At the DFT (LDA) level, Ni$_{2}$Si$_{2}$V (space group I4/mmm, #139) shows a theoretical bandgap energy of 0.0 eV.
Experimentally, Si2Y (phase not stated) has a band gap of 0 eV (metallic, no gap). According to LAK, ThSi2-type Si$_{2}$Y has a theoretical bandgap energy of 0.0 eV.
According to N12, Co$_{5}$Fe$_{7}$NiPd (space group P4mm, #99) has a theoretical bandgap energy of 0.0 eV.
At the HSE06+D3 level, AgAuCl$_{4}$ (space group C2/m, #12) (+3% uniaxial strain along [001]) shows a theoretical bandgap energy of 1.9 eV.
According to DD-r2SCANH, C$_{6}$H$_{7}$N$_{3}$OS (space group P2$_{1}$/c, #14) has a theoretical bandgap energy of 4.8 eV.
At the PBEsol+DMFT level, α-PtTi (+1% biaxial strain in the (100) plane) shows a theoretical bandgap energy of 0.0 eV.
At the hybrid DFT (HSE06) level, AlAs$_{3}$Ga$_{5}$P$_{3}$ (space group P3m1, #156) shows a theoretical bandgap energy of 1.8 eV.
At the B3LYP level, AlInS$_{2}$Te$_{2}$Zn (space group C2, #5) shows a theoretical bandgap energy of 2.1 eV.